compound & space group & method & result \\
\hline
TiSiTe6 & C2/m, #12 & r2SCAN+rVV10 & hole mass (at 4° from c) 0.22 m_e; hole mass (along b) 0.26 m_e; hole mass (at 4° from the normal to the bc plane) 3.1 m_e \\
Rb2NdSmS4 & P2/m, #10 & r2SCAN+rVV10 & hole mass (along a) 0.66 m_e; hole mass (along b) 0.67 m_e; hole mass (normal to the ab plane) 3.9 m_e \\
C8H14I2N2 & Cmce, #64 & r2SCAN+rVV10 & hole mass (along a) 0.60 m_e; hole mass (along c) 4.0 m_e \\
YAuSe2 & Pmn21, #31 & r2SCAN+rVV10 & hole mass (along b) 0.61 m_e; hole mass (along a) 0.61 m_e; hole mass (along c) 0.77 m_e \\
Ag2P2O7 & C2/c, #15 & r²SCAN & hole mass (at 20° from the normal to the ab plane) 1.8 m_e; hole mass (along b) 3.4 m_e; hole mass (at 20° from a) 3.8 m_e \\
K2IrCl5·H2O & Pnma, #62 & r²SCAN & hole mass (along b) 4.2 m_e; hole mass (along a) 6.8 m_e; hole mass (along c) 9.1 m_e \\
MnSb4O6Cl2 & P212121, #19 & r2SCAN+U & hole mass (along a) 11 m_e; hole mass (along b) 15 m_e \\
SnGeI4 & P2/m & r2SCAN+rVV10 & hole mass (at 20° from c) 0.78 m_e; hole mass (along b) 1.3 m_e; hole mass (at 20° from the normal to the bc plane) 3.0 m_e \\
V6O7F5 & P1, #1 & r2SCAN+U & hole mass (at 15° from the normal to the bc plane) 2.0 m_e; hole mass (at 15° from [01−1]) 9.1 m_e; hole mass (at 12° from [011]) 20 m_e \\
Rb3MgCl5 & I4/mcm & r2SCAN+rVV10 & hole mass (in the ab plane) 5.5 m_e; hole mass (along c) 8.6 m_e \\
C22H12N2O2S & P-1, #2 & r2SCAN+rVV10 & hole mass (at 6° from [1−1−1]) 5.3 m_e; hole mass (at 21° from the normal to the bc plane) 12 m_e \\
Ca3Al2Sb4 & Pnnm, #58 & r2SCAN+rVV10 & hole mass (along a) 0.11 m_e; hole mass (along b) 0.44 m_e; hole mass (along c) 0.52 m_e \\
Cd2MnSe3 & Cc & r2SCAN+rVV10 & hole mass (along b) 1.0 m_e; hole mass (along a) 1.3 m_e; hole mass (normal to the ab plane) 4.1 m_e \\
Fr3KCl4 & Cmmm, #65 & r2SCAN+rVV10 & hole mass (along a) 1.1 m_e; hole mass (along c) 1.1 m_e; hole mass (along b) 7.9 m_e \\
NaPtPaSe3 & Cmcm, #63 & r²SCAN & hole mass (along a) 0.51 m_e; hole mass (along c) 3.5 m_e \\
Ac2MgGeO6 & P4/mmm, #123 & r²SCAN & hole mass (in the ab plane) 0.80 m_e; hole mass (along c) 3.2 m_e \\
CsGaTiO4 & Cm & r²SCAN & hole mass (at 9° from the normal to the ab plane) 14 m_e; hole mass (along b) 22 m_e; hole mass (at 9° from a) 43 m_e \\
Ag2TeS & Cm & r2SCAN+rVV10 & hole mass (at 3° from [10−1]) 0.32 m_e; hole mass (at 17° from [101]) 0.82 m_e; hole mass (along b) 1.4 m_e \\
LiCmW2O8 & P-1, #2 & r²SCAN & hole mass (along [111]) 1.3 m_e; hole mass (at 10° from [10−1]) 15 m_e; hole mass (at 10° from [1−11]) 50 m_e \\
Hf2ZrGeO8 & I-42m & r²SCAN & hole mass (in the ab plane) 2.7 m_e; hole mass (along c) 2.7 m_e \\
AuGaSe2 & P42/m, #84 & r2SCAN+rVV10 & hole mass (in the ab plane) 1.0 m_e; hole mass (along c) 0.44 m_e \\
K3Na3NiF8 & R-3m & r2SCAN+U & hole mass (along c) 37 m_e \\
BiCuP2Se6 & R-3 & r2SCAN+rVV10 & hole mass (in the ab plane) 1.2 m_e; hole mass (along c) 1.5 m_e \\
GaI & I4/mmm & r2SCAN+rVV10 & hole mass (in the ab plane) 0.30 m_e; hole mass (along c) 0.65 m_e \\
K2NaTlP2 & Ibam, #72 & r2SCAN+rVV10 & hole mass (along a) 0.56 m_e; hole mass (along c) 1.0 m_e; hole mass (along b) 48 m_e \\
CsIrNbO6 & Imma, #74 & r²SCAN & hole mass (along c) 5.2 m_e; hole mass (along b) 5.9 m_e; hole mass (along a) 7.5 m_e \\
Cs2CuMnBr6 & P4/nmm, #129 & r2SCAN+U+rVV10 & hole mass (in the ab plane) 1.1 m_e; hole mass (along c) 0.43 m_e \\
Li4NdTm3Se8 & R-3m, #166 & r²SCAN & hole mass (in the ab plane) 1.8 m_e; hole mass (along c) 0.36 m_e \\
TlIn2AcBr6 & R3, #146 & r2SCAN+rVV10 & hole mass (in the ab plane) 2.2 m_e; hole mass (along c) 1.7 m_e \\
CdThBr6 & R-3 & r2SCAN+rVV10 & hole mass (in the ab plane) 4.0 m_e; hole mass (along c) 3.8 m_e \\
Ag3TeS3I & R3m, #160 & r2SCAN+rVV10 & hole mass (in the ab plane) 4.4 m_e; hole mass (along c) 4.9 m_e \\
Li4Sr3Ge2N6 & C2/m & r²SCAN & hole mass (along b) 0.62 m_e; hole mass (at 35° from a) 0.90 m_e; hole mass (at 35° from the normal to the ab plane) 12 m_e \\